Simulation summary

HSE06 gives BaLa2Ag3 (P4/mmm) a cell volume per atom of 30.3 Å3/atom.

HSE06 predicts that wurtzite BP (P6_3mc) (+1.5% biaxial strain in the (11-20) plane) has a lowest ω_opt(Γ) (< 0 if imaginary) of 225.3 1/cm.